DFT results

4H-SiC (P63mc), Ir on C's site, 4H polytype, quasi-cubic (k) C site, charge -1, Ir relaxed off the site, no free-carrier scattering, 1e20 defects/cm³, averaged over directions by PBEsol (partly with r2SCAN force constants) + T-matrix and Boltzmann transport (remark: the same calculation in r2SCAN missed its lab check on dopants that give free carriers; the defect's scattering is probably a little low; from a small supercell, whose images affect the defect strongly) -> κL (300 K, defect IFC perturbation only) 216 W/m·K
w-indium nitride, C_In center, q = +1, C displaced from the lattice site, without electron-phonon scattering, isotropic average by r2SCAN + T-matrix and Boltzmann transport (remark: this method missed its lab check on dopants that give free carriers; the defect's scattering is probably a little low) -> lattice thermal conductivity at 300 K for a defect concentration of 1 × 10¹⁷ cm⁻³ 117 W/m·K, 300 K lattice thermal conductivity at a defect density of 1E18 cm-3 108 W/m·K, lattice thermal conductivity at 300 K for a defect concentration of 1 × 10¹⁹ cm⁻³ 71.8 W/m·K, κL at 300 K with 1 × 10²⁰ defects/cm³ 25.5 W/m·K
alpha-gallium(III) oxide, F_i center, [defect] = 1×10²⁰ cm⁻³, q = -1, ignoring scattering from mobile carriers by HSE06 (partly with r2SCAN force constants) + T-matrix and Boltzmann transport (remark: the same calculation in r2SCAN missed its lab check on dopants that give free carriers; the defect's scattering is probably a little low) -> lattice thermal conductivity perpendicular to the c axis at 300 K 13.2 W/m·K, lattice thermal conductivity along the c axis at 300 K 14.6 W/m·K
bixbyite In2O3 (Ia-3), Gd on In's site, C2-symmetric In site, neutral by HSE06 (partly with r2SCAN force constants) + T-matrix and Boltzmann transport (remark: the same calculation in r2SCAN missed its lab check) -> lattice thermal conductivity at 300 K for a defect concentration of 1 × 10¹⁷ cm⁻³ 12.8 W/m·K, 300 K lattice thermal conductivity at a defect density of 1E18 cm-3 12.7 W/m·K, lattice thermal conductivity at 300 K for a defect concentration of 1 × 10¹⁹ cm⁻³ 12.7 W/m·K, κL at 300 K with 1 × 10²⁰ defects/cm³ 12.2 W/m·K, κph (T = 300 K, n_def = 1 × 10²¹ cm⁻³) 9.75 W/m·K
monoclinic HfO2 (P21/c), Ni on Hf's site, charge -2, 2 unpaired electrons, no free-carrier scattering, 1e20 defects/cm³, averaged over directions by r2SCAN + T-matrix and Boltzmann transport (remark: this method missed its lab check on dopants that give free carriers; the defect's scattering is probably a little low; leaves out scattering by the defect's spin or reorientation; the host's anharmonic force constants fit less well than usual) -> κL (300 K, defect IFC perturbation only) 10.2 W/m·K
ZnInGaO4 (R3m), Re on In's site, ordered model, charge +1, 3 unpaired electrons, no free-carrier scattering, 1e20 defects/cm³, averaged over directions by PBEsol (partly with r2SCAN force constants) + T-matrix and Boltzmann transport (remark: the same calculation in r2SCAN missed its lab check on dopants that give free carriers; the defect's scattering is probably a little low; leaves out scattering by the defect's spin or reorientation; the real, disordered material conducts heat much less well) -> lattice thermal conductivity (T = 300 K, boundary mean free path Λb = 20 nm) 5.17 W/m·K, lattice thermal conductivity (T = 300 K, boundary mean free path Λb = 100 nm) 9.07 W/m·K, lattice thermal conductivity (T = 300 K, boundary mean free path Λb = 1000 nm) 15.1 W/m·K
AlSb (F-43m), Zr on Al's site, charge +1, no free-carrier scattering, 1e20 defects/cm³ by r2SCAN + T-matrix and Boltzmann transport (remark: this method missed its lab check on dopants that give free carriers; the defect's scattering is probably a little low) -> lattice thermal conductivity (T = 300 K, boundary mean free path Λb = 20 nm) 4.27 W/m·K, lattice thermal conductivity (T = 300 K, boundary mean free path Λb = 100 nm) 8.52 W/m·K, lattice thermal conductivity (T = 300 K, boundary mean free path Λb = 1000 nm) 14.6 W/m·K